Calculated properties

Cd<sub>5</sub>ZnS<sub>4</sub>Se<sub>2</sub> (space group P3m1, no. 156) by Stillinger-Weber (force field) -> lowest optical phonon at the zone centre (negative if imaginary) 40.00 cm⁻¹
WF<sub>5</sub> (space group C2/c, no. 15), +2.4% equibiaxial strain in (001), other strain components zero by rVV10 -> density of states within about 0.4 eV of the Fermi level 0.584 states/eV per atom, energy relative to the unstrained cell 1.575 meV/atom, mean in-plane stress, positive in tension 0.682 GPa